DFT results

trigonal Co2Pd (11-20) (P-3m1, #164), 3.8 Å film
functional: LDA
near-Fermi-level density of states (DOS, window half-width ≈ 0.2 eV): 1.164 states/eV per atom
electron spin polarization in an energy window around EF: -69.13 %
largest atomic spin magnetic moment: 1.926 μB

MgNiH2 (P4/mmm), Zn substituting for Ni, under +1% of biaxial strain in the (001) plane (on the ordered crystal's own axes), 25% Zn
functional: PBEsol
unit-cell edge length a: 3.285 Å
c: 3.302 Å
doped-site bond distance d_avg, averaged over the 4 nearest neighbours: 1.877 Å
change in average atomic volume: 5.705 %

Pb2Sn2Te3Se (I4/mmm)
functional: PET-OMat-S (machine-learned potential)
bulk elastic modulus: 41 GPa

monoclinic BiSb3Te6 (Cm, #8), Vac(Sb)^0 (site 2 of 3), 30-atom cell
functional: revPBE
near-Fermi-level density of states (DOS, window half-width ≈ 0.4 eV): 0.235 states/eV per atom

diamond-cubic germanium (001), 8.5 Å film, hydrogen-capped
functional: MACE-MPA-0 (machine-learned potential)
E_surf with the bulk solid and H2 molecules as reference states: 0.555 J/m²

BiTaS4 (Cm), neutral Bi vacancy, 36-atom cell, from the pure elements
functional: LDA
remark: doubtful: it includes the strain energy of another functional's geometry
energy of formation: 1.66 eV

orthorhombic W3Pd2GeSi3 (Fmm2, #42)
functional: PET-MAD-S 1.6 (machine-learned potential)
remark: doubtful: it relaxed to a cell whose proportions differ from the given one's by over 8%
V/N: 14.5 Å³ per atom

monoclinic aluminum chloride (C2/m, #12), 2D sheet, 2 layers
functional: PBE+rVV10L
VBM depth below vacuum: 7.81 eV

HfZrTi2O8 (C222)
functional: MACE-MPA-0 (machine-learned potential)
ΔE_mix vs. C222 HfTi3O8 and C222 HfZr3O8: 21.20 meV per atom

scheelite-type yttrium arsenate, Hf(Y), 1 in 4
functional: r2SCAN
unit-cell edge length a: 4.989 Å
c: 11.05 Å
doped-site bond distance d_avg, averaged over the 8 nearest neighbours: 2.229 Å
change in average atomic volume: -2.147 %

high-temperature tetragonal niobium oxyphosphate
functional: r2SCAN
Hill-averaged shear modulus GH: 60.93 GPa
Young's modulus (Voigt–Reuss–Hill average): 154.4 GPa
elastic constant C11: 316.8 GPa
elastic constant C12: 68.06 GPa
elastic constant C13: 56.63 GPa
elastic constant C33: 114.5 GPa

tetragonal hafnium oxide (100) (P42/nmc, #137), 9.0 Å film
functional: PW91
remark: doubtful: it includes the strain energy of another functional's geometry
specific surface energy: 1.53 J/m²

Y2Sc3N5 (C2/m)
functional: PBEsol
V/N: 12.5 Å³ per atom

zircon-type scandium arsenate (I41/amd, #141)
functional: PBE
elastic constant C44: 76.57 GPa
Poisson's ratio (Hill): 0.294
speed of sound (longitudinal, polycrystalline): 7.370 km s⁻¹
transverse sound velocity vt of the polycrystalline aggregate: 3.981 km s⁻¹
Debye temperature from elastic constants: 577.7 K

trigonal Ga3PAsSb (P3m1, #156), Vac(Ga)^0 (next to 3 P and 1 Sb), 24-atom cell
functional: PBEsol
avg. 1NN radial relaxation around the defect (+ outward, − inward): -0.504 Å
largest host-atom relaxation distance: 2.075 Å

hexagonal close-packed aluminum (11-20), 9.9 Å film
functional: PBE
average nearest-neighbor distance: 2.776 Å
z_max − z_min of the slab's atomic positions: 8.395 Å
shortest interatomic distance: 2.754 Å

SrCdF4 (R-3m), (11-20) surface, 4.0 Å film
functional: HSE06@PBE
calculated minimum direct band gap: 6.604 eV

příbramite (copper antimony diselenide) (Pnma, #62), (010) surface, 8.1 Å film
functional: PBE
VBM depth below vacuum: 4.91 eV
experiment: CuSbSe2 (Pnma): ionisation energy = 4.88 eV (hydrazine solution-processed film)

triclinic Sn2SiGeO8 (P1, #1)
functional: MACE-MPA-0+D3(BJ) (machine-learned potential)
E_form: -1.98 eV per atom

monoclinic WMo3 (100) (C2/m, #12), 4.4 Å film
functional: rev-vdW-DF2
remark: doubtful: it includes the strain energy of another functional's geometry
specific surface energy: 3.16 J/m²

monoclinic Ge4S2SeTe (Cm, #8)
functional: HSE06@PBE
calculated energy band gap: 1.16 eV

tetragonal NaMnP (100) (P4/nmm, #129), 9.4 Å film
functional: LDA
remark: doubtful: it includes the strain energy of another functional's geometry
specific surface energy: 1.39 J/m²

trigonal Ga2NAs (P3m1, #156), As(i)^0, 36-atom cell
functional: LDA
near-Fermi-level density of states (DOS, window half-width ≈ 0.4 eV): 0.192 states/eV per atom

NaAlGe (P4/nmm), (100) surface, 8.3 Å film
functional: PBE
workfunction: 3.21 eV